DFT results

O replacing N in the TiN(001) / a-Al₂O₃ / TiN(001) stack, outermost electrode layer at interface 1, site coordinated by 1 Al + 5 Ti, 8.6×10¹³ cm⁻² by LAK (remark: one site in one model) => Bader charge of the O atom -1.58 e
GaAs, Ga vacancy, -3 charge state, excluding phonon scattering by free carriers by r2SCAN + T-matrix and Boltzmann transport (remark: this method missed its lab check on dopants that give free carriers; the defect's scattering is probably a little low; the change in the bonds probably reaches beyond the atoms calculated; a lower structure may have been missed; this charge state may not be the stable one) => threshold defect concentration (lowering the lattice thermal conductivity at 300 K by 10%) 5.4e+18 cm⁻³, threshold defect concentration (lowering the lattice thermal conductivity at 300 K by 50%) 7.3e+19 cm⁻³
SiCl adlayer on the Ni-terminated δ-Ni₂Si(100) surface (lattice parameters b < a < c), simulation cell of 1.05 nm² in the surface plane by optB88-vdW//rev-vdW-DF2 (remark: not checked against measurements; the surface itself rearranges; at best metastable in rev-vdW-DF2) => mean formation energy per adsorbate (12.4 per nm², against SiH4(g), HCl(g) and H2(g)) -0.95 eV
gas-phase dissociative ionization e⁻ + SiMe(vinyl) → Si(vinyl) + CH3⁺ + 2 e⁻ by PBE0-D3(BJ)//ωB97X-D3(BJ) (remark: not checked against measurements) => thermochemical threshold energy at 0 K 13.03 eV